Computed values

Q: What does r²SCAN give for Nb on Sn's site in rutile SnO2 (P42/mnm) (charge +1) (remark: such values missed their lab check, which had only other elements)?
A: The initial-state Sn 3d core-level binding-energy shift relative to the perfect crystal, averaged over 2 atoms 3.2 Å from the defect center is 0.55 eV and the initial-state Sn 3d core-level binding-energy shift relative to the perfect crystal, averaged over 3 atoms 3.7 Å from the defect center is 0.35 eV.

Q: What does r²SCAN give for a F dopant on an O site in alpha-SnO (defect charge of +1) (remark: such values missed their lab check, which had only other elements)?
A: The initial-state Sn 3d core-level binding-energy shift relative to the perfect crystal, averaged over 4 atoms 2.4 Å from the defect center is 0.39 eV, the initial-state Sn 3d core-level binding-energy shift relative to the perfect crystal, averaged over 2 atoms 4.2 Å from the defect center is 0.11 eV and the initial-state Sn 3d BE shift vs. pristine bulk (one atom, 4.3 Å from defect center) is 0.11 eV.